Calculations on Rb4KNaLi2Te4 in I-42m with TASK yield a computed smallest direct gap of 4.620 eV.
With HSE06@PBE, we obtain for a sheet of Sb2SeS2 (+3% biaxial strain in its plane) a computed smallest direct gap of 1.660 eV.
Calculations on rhombohedral tellurium (Te) in R-3 (1 GPa) with sX-LDA yield a computed smallest direct gap of 0.943 eV. In the lab, Te (hexagonal, P3121) at ambient pressure shows a band gap of 0.34 eV.
Calculations on triclinic Mg3Zn3S5Se in P1 (under uniaxial strain of -2.4% in the [100] direction) with GGA-PBEsol yield a computed smallest direct gap of 2.454 eV.